We ran r2SCAN meta-GGA on Cu9Ag (Pmmm, #47) and found that its density is 9.36 g/cm³, its energy above competing phases is 42 meV/atom, its cohesive energy is 3.75 eV/atom and its states at Fermi level is 0.28 per eV per atom.
When TlSmW2O8 (C2/c, #15) is calculated with HSE06 hybrid DFT, the density is 8.52 g/cm³ and the energy above competing phases is -23 meV/atom.
When AgAu (R-3m) is calculated with r2SCAN+rVV10, the density is 14.85 g/cm³, the energy above competing phases is 21 meV/atom, the cohesive energy is 3.55 eV/atom and the states at Fermi level is 0.26 per eV per atom.
When Mn3Co4Ge6 (Cmm2, #35) is calculated with r2SCAN meta-GGA, the density is 8.05 g/cm³, the energy above competing phases is 116 meV/atom, the cohesive energy is 4.06 eV/atom and the states at Fermi level is 0.28 per eV per atom.
When Sc2Ni2Hg (Cmmm, #65) is calculated with r2SCAN meta-GGA, the density is 7.96 g/cm³, the energy above competing phases is 22 meV/atom, the cohesive energy is 4.04 eV/atom and the states at Fermi level is 0.67 per eV per atom.
We ran r2SCAN meta-GGA on MnRhAl2 (P4/mmm) and found that its density is 6.56 g/cm³, its energy above competing phases is 35 meV/atom, its cohesive energy is 4.67 eV/atom and its states at Fermi level is 0.32 per eV per atom.
We ran r2SCAN+rVV10 on Cd4BeTe5 (R3m) and found that its density is 5.66 g/cm³, its energy above competing phases is 57 meV/atom and its cohesive energy is 2.62 eV/atom.
When cubic VC (without spin polarization) is calculated with r2SCAN meta-GGA, the density is 5.87 g/cm³, the cohesive energy is 6.68 eV/atom and the states at Fermi level is 0.537 per eV per atom. Measurements on VC (Fm-3m) find a density of 5.8 g/cm³ (given as specific gravity). Measurements on VC (cubic, Fm-3m) find a cohesive energy of 6.9 eV per atom (atomization energy from thermochemical data at 298 K).